Simulation summary

| compound | case | functional | remark | result |
|---|---|---|---|---|
| AbC AcB-stacked antiparallel bilayer SnS2 | stacking sequence read from the bottom up, capital letters denote anions | rev-vdW-DF2 with spin-orbit coupling | not checked against measurements | top of the valence band at 0.32 of the distance from Γ to M referred to the vacuum level above -6.886 eV; proportion of the valence-band-edge state localised in layer 1 from the bottom 59 %; proportion of the valence-band-edge state localised in layer 2 from the bottom 41 %; energy of the conduction band bottom at M with the top-side vacuum level set to zero -5.541 eV; layer-resolved CBM weight (layer 1, numbered bottom to top) 36 %; layer-resolved CBM weight (layer 2, numbered bottom to top) 64 % |
| gas-phase dissociative electron attachment e⁻ + ZnH(NHtBu) → ZnH + NHtBu⁻ | - | ωB97M-V//ωB97X-D3(BJ) | not checked against measurements | thermochemical threshold E_th(0 K) 2.63 eV |
| AlFI3(ads) → AlI3(ads) + F(ads) on IrAl(110) with mixed Al/Ir termination | - | optB88-vdW//rev-vdW-DF2 | the same calculation in rev-vdW-DF2 missed its lab check; a bond is so stretched that an adsorbate may be little more than its pieces; the barrier may be far too high, as the path may not begin at the reactant's lowest pose; only an estimate, as no saddle converged | forward activation barrier from the adsorbed reactant 1.68 eV |
| gas-phase abstraction TaH3Cp2 + H → TaH2Cp2 + H2 | - | ωB97M-V//ωB97X-D3(BJ) | this method missed its lab check on activation energies; strong spin-orbit coupling is left out | doublet TS enthalpy relative to isolated reactants (T = 298 K) -1.0 kJ mol⁻¹ |
| Mn substitution for Si at the (112)[1-10] symmetric tilt GB in C11b-type MoSi2 | Si-site substitution, d = 2.8 Å from the GB plane, GB area per solute 0.82 nm² | r²SCAN | not checked against measurements | solute segregation energy, referenced to a substitutional site in bulk MoSi2 (negative values favour segregation) -0.35 eV |
| single gas-phase pair of neutral Zn and Sn atoms | zero of energy at infinitely separated atoms, lowest electronic state obtained | scalar-relativistic r2SCAN | not checked against measurements | pair interaction energy at an interatomic distance of 0.3 Å 9244.5 eV; pair interaction energy at an interatomic distance of 0.35 Å 6198.3 eV; pair interaction energy at an interatomic distance of 0.4 Å 4349.8 eV; pair interaction energy at an interatomic distance of 0.45 Å 3110.6 eV; pair interaction energy at an interatomic distance of 0.5 Å 2212.1 eV; pair interaction energy at an interatomic distance of 0.6 Å 1189.4 eV |
| elementary step RuF* → Ru* + F* on Ru(0001) in the presence of 5.9 preadsorbed I* per nm² | supercell area of 1.02 nm² | optB88-vdW//rev-vdW-DF2 | the same calculation in rev-vdW-DF2 missed its lab check on clean surfaces' barriers; the barrier may be too high, as the path starts above the reactants' lowest state | forward activation barrier from the adsorbed reactant 0.52 eV; reverse activation energy relative to the separately adsorbed products 0.53 eV; transition-state energy relative to that on the clean surface, both referenced to the gas phase 0.22 eV |
| W(110) (clean surface) | reaction HfCl4 → HfCl3* + Cl* at a full inhibitor layer of tris(dimethylamino)(methyl)silane (bound by SiMe(NMe2)3 → SiC5H15N2* + C2H6N*; 1.3 per nm²), less one molecule per cell,, surface cell area 1.48 nm² | r2SCAN+rVV10 | - | Bader partial charge on the reacting W atom in the transition-state structure 0.11 e; Bader partial charge on the reacting Hf atom in the transition-state structure 1.85 e; Bader partial charge on the reacting Cl atom in the transition-state structure -0.67 e |
| amorphous In-Ga-Zn-O (In:Ga:Zn = 2:1:2) | Ga atom (bonded to 4 O; 3.56 Å from the defect) (the lower in coupling of 2 such) at an O vacancy holding one H (charge +1; as H on metal; the missing O was bonded to 1 In and 2 Ga; nearest metals Ga at 2.1 Å, Ga at 2.4 Å, In at 2.7 Å, Zn at 3.2 Å and Zn at 3.2 Å) | HSE06 on r2SCAN geometries | such values missed their lab check; a learned potential made the glass | ⁷¹Ga quadrupolar coupling constant C_Q -19.4 MHz |
| Ga single atom on pristine 1H-phase WSe2 monolayer, free-standing | - | r2SCAN+rVV10 | not checked against measurements | permeation barrier across the sheet, referenced to the landing site 3.45 eV |
| atomic O adsorbed on bare TiN(111), ending in Ti | coverage 1.08 per nm² | vdW-DF2 | - | minimum O-Ti distance between adsorbate O and surface Ti 2.00 Å |
| HfF4(100) | reaction Hf* + 4 F* + 4 SiH4(g) → Hf vacancy + HfH4(g) + 4 SiH3F(g) at a top Hf atom (originally bonded to 6 F), 1.52 nm² cell | RPBE//r2SCAN+rVV10 | r2SCAN+rVV10 missed its lab check on which materials etch | energy of the overall reaction per atom removed 5.85 eV |